DFT results

Crystal & Symmetry & System & Theory & Remark & Result \\
\hline
beta-Ge$_{3}$N$_{4}$ & P6$_{3}$/m & - & GGA-PBEsol & doubtful & directionally averaged hole effective mass (harmonic mean) 5.747 m₀ \\
AlGaBN$_{3}$ & P3m1 & - & DFT-LDA & - & directionally averaged hole effective mass (harmonic mean) 0.689 m₀ \\
Ba$_{2}$PbSn$_{3}$O$_{9}$ (barium lead tin oxide) & P4/mmm & pressure: 5 GPa & GGA-PBE & doubtful & directionally averaged hole effective mass (harmonic mean) 1.469 m₀ \\
Cs$_{2}$TeCl$_{3}$I$_{3}$ & R3m & - & DFT-LDA & doubtful & directionally averaged hole effective mass (harmonic mean) 1.214 m₀ \\
NaAgCl2 & Amm2 & - & GGA-PBEsol & - & directionally averaged hole effective mass (harmonic mean) 1.465 m₀ \\
α-LiH$_{2}$N & I$\bar{4}$ & shear strain of +1.5% between the [001] and [110] directions & DFT-LDA & doubtful & directionally averaged hole effective mass (harmonic mean) 4.243 m₀ \\
Bi$_{2}$YO$_{4}$Cl & P4/mmm & - & r2SCAN meta-GGA & - & directionally averaged hole effective mass (harmonic mean) 0.963 m₀; Hill shear modulus 41.04 GPa; VRH-averaged elastic modulus E 104.7 GPa; single-crystal elastic constant C11 180.0 GPa; single-crystal elastic constant C12 96.26 GPa \\
AlPO$_{4}$ & I$\bar{4}$ & -1.2% strain applied along the [110] axis & GGA-PBEsol & - & directionally averaged hole effective mass (harmonic mean) 4.259 m₀; strain energy E$_{s}$ 0.458 meV per atom; tension-positive uniaxial stress -0.436 GPa \\